Simulation summary

tetragonal PbCd4Se5 (space group #139); GGA-PBEsol; lowest zone-centre optic mode frequency (negative when imaginary): 15.17 cm-1
Sr3Ga2As4 (space group C2/m); PET-OMAD-S (machine-learned potential); lowest zone-centre optic mode frequency (negative when imaginary): 51.71 cm-1
tetragonal Ca2ScPd4Ge3 (space group #115); GGA-PBEsol; lowest zone-centre optic mode frequency (negative when imaginary): 51.72 cm-1
tetragonal FeRh4CuGa2 (space group #123); PET-OMat-S (machine-learned potential); lowest zone-centre optic mode frequency (negative when imaginary): 85.32 cm-1
monoclinic CdBiP (space group #5); PET-OMat-S (machine-learned potential); lowest zone-centre optic mode frequency (negative when imaginary): 36.11 cm-1
InSc4N5 (space group I4/m); PET-MAD-S 1.6 (machine-learned potential); lowest zone-centre optic mode frequency (negative when imaginary): 174.3 cm-1
tetragonal Fe2PbSi (space group #123); GGA-PBEsol; lowest zone-centre optic mode frequency (negative when imaginary): 49.88 cm-1
Ti2NbAl5 (space group I4/mmm); GGA-PBEsol; lowest zone-centre optic mode frequency (negative when imaginary): 155.3 cm-1
monoclinic In2SnGeS4 (space group #10); PET-OMat-S (machine-learned potential); lowest zone-centre optic mode frequency (negative when imaginary): -26.60 cm-1
orthorhombic FeSbP (space group #31); GGA-PBEsol; lowest zone-centre optic mode frequency (negative when imaginary): 95.49 cm-1
HgCdSeTe (space group R3m), on the lattice of HgMgSeTe; GGA-PBEsol; lowest zone-centre optic mode frequency (negative when imaginary): 20.35 cm-1
hexagonal V4C2InSn (space group #187); MACE-MPA-0 (machine-learned potential); lowest zone-centre optic mode frequency (negative when imaginary): 52.83 cm-1